Computed values

## NbCr₃CN₃ (No. 156)
OFR2 results
mean atomic volume: 8.8 Å3/atom

## Sb₃Se₃O₂ (No. 139)
r2SCAN+D3(BJ) results
mean atomic volume: 20.8 Å3/atom

## RuAsSe (No. 4)
hybrid DFT (HSE06) results
theoretical Eg: 1.75 eV

## pyrochlore Bi2Sn2O7 (Fd-3m), -2% uniaxial strain along [110]
hybrid DFT (HSE06) results
strong optical absorption onset E_onset at 10 μm⁻¹: 4.745 eV
reflectance (589 nm): 15.26 %
n at 589 nm: 2.282
extinction coefficient at 589 nm: 0.000
n at 193 nm: 2.751
extinction coefficient at 193 nm: 1.397